Crystal; Symmetry; Case; Functional; Remark; Result
amorphous InGaZnO_x (In/Ga/Zn molar ratio 1/2/1); -; Zn atom (bonded to 5 O at 2.02 to 2.20 Å), defect-free, melt-quenched sample 6; HSE06 on r2SCAN geometries; "such values missed their lab check; a learned potential made the glass; the sign means little, as η is near 1"; ⁶⁷Zn quadrupolar coupling constant C_Q 8.5 MHz
amorphous InGaZnO_x (In/Ga/Zn molar ratio 1/4/1); -; "Ga atom (bonded to 4 O; 3.74 Å from the defect) at an O vacancy holding one H (charge -1; as H on metal; the missing O was bonded to 3 Ga and 1 Zn; nearest metals Ga at 1.5 Å, Ga at 1.8 Å, Zn at 2.2 Å, Ga at 2.4 Å and Zn at 3.4 Å)"; LAK on r2SCAN geometries; "such values missed their lab check; a learned potential made the glass; it may ionize in a larger cell; metals trap two of the electrons, and in HSE06 such forms are almost never as stable as charge +1"; quadrupole interaction constant C_Q of the ⁷¹Ga nucleus -13.0 MHz
amorphous InGaZnO_x (In/Ga/Zn molar ratio 2/1/3); -; "O atom (bonded to 1 In, 1 Ga and 2 Zn; 3.21 Å from the defect) at an O vacancy (charge 0; the missing O was bonded to 2 In, 1 Ga and 1 Zn; nearest metals In at 2.3 Å, In at 2.4 Å, Zn at 2.5 Å, Ga at 3.0 Å and Zn at 3.2 Å)"; HSE06 on r2SCAN geometries; "such values missed their lab check; a learned potential made the glass"; nuclear quadrupole coupling constant C_Q of ¹⁷O -3.43 MHz
Si(100)-2×1 saturated with one OH and one H per dimer (OH groups aligned on one side of the row); -; gain peak (mostly the wag of CH2 bonded to C and N) in the infrared difference spectrum (after less before, reacting groups only, field normal to the surface, 20 cm-1 line width) of the step O-H* + Hf(NEtMe)4 → O-Hf(NEtMe)3* + HNEtMe, cell area 1.2 nm²; r2SCAN+rVV10; "not checked against measurements; the product may have lower forms"; IR intensity gain per cell, expressed as a single line of equal peak height 6.0 km/mol
Mg adatom at a close-packed Ni(100) step; -; -; transition-state theory on RPBE; "the same calculation in r2SCAN+rVV10 missed its lab check on barriers; the prefactor is assumed, and may be tenfold off"; "push-out rate per path for descending the step at 25 °C 0.0021 s⁻¹; push-out rate per path for descending the step at 100 °C 2.5 s⁻¹; push-out rate per path for descending the step at 250 °C 8100 s⁻¹; push-out rate per path for descending the step at 400 °C 710000 s⁻¹"
a-Ga-Zn-O (cation ratio Ga:Zn = 1:1); -; Ga atom (bonded to 4 O at 1.82 to 1.88 Å) (the 2nd highest in coupling of 3 such), defect-free, melt-quenched sample 4; DFT (r2SCAN); "such values missed their lab check; a learned potential made the glass"; "quadrupole interaction constant C_Q of the ⁷¹Ga nucleus 11.0 MHz; η_Q 0.25"
titanium aluminide; P4/mmm; freestanding [110]-oriented nanowire, 0.93 nm in diameter,, hkl referred to the four-atom cell, 12 atoms/period (Al6Ti6); RPBE on rescaled r2SCAN geometries; this method missed its lab check on elements' work functions; workfunction ϕ 4.00 eV
amorphous In-Ga oxide (In:Ga = 1:5); -; "O atom (bonded to 3 Ga; 3.82 Å from the defect) at interstitial H (charge +1; as a hydroxyl; nearest metals Ga at 2.3 Å, Ga at 2.5 Å, Ga at 2.7 Å, In at 2.9 Å and In at 3.1 Å)"; DFT (r2SCAN); "such values missed their lab check; a learned potential made the glass"; "nuclear quadrupole coupling constant C_Q of ¹⁷O 5.05 MHz; η_Q 0.10"